| compound | symmetry | system | functional | remark | result |
|---|---|---|---|---|---|
| PtSn$_2$ contact to Ga$_2$AsSb (001) | - | - | DFT (r2SCAN) | - | interface energy 0.58 J/m² |
| Fe$_3$Ni$_4$ | Immm | - | r2SCAN with spin–orbit coupling | - | magnetic anisotropy constant 0.11 MJ/m³; magnetic anisotropy energy 0.0078 meV per magnetic atom; magnetic anisotropy field 0.16 T; magnetic hardness parameter 0.22; bound on the energy product 203 kJ/m³ |
| ZrPtAu | I4mm | - | DFT (r2SCAN) | - | field gradient Vzz (Au) -15.2 ×10²¹ V/m²; field gradient's asymmetry (Au) 0.00; quadrupole coupling size (Au) 201 MHz; highest NQR line (Au) 100 MHz |
| Y$_3$BiO$_7$ | P-1 | Bi antisite on the Y site, 2i site at (0.46, 0.99, 0.25), in equilibrium with the host's decomposition products | r2SCAN with HSE06 band edges | further charges may be stable | formation energy with Fermi level in mid gap 0.25 eV |